Compound, Symmetry, Case, Method, Remark, Fermi contact term of the ¹¹⁹Sn hyperfine interaction [MHz], A_dip(¹¹⁹Sn) (A∥ = A_iso + 2A_dip) [MHz]
rutile SnO2, P42/mnm, "Nb on Sn's site next to Zn on Sn's site, charge 0, spin 1/2, about Cs symmetry, nucleus: Sn with 6 O at 2.05 to 2.07 Å, 4.8 Å from the atom with the most spin, mean of 2 alike", DD-PBE0 on HSE06 geometries, the isotropic part lacks core polarization, 12.2, -0.82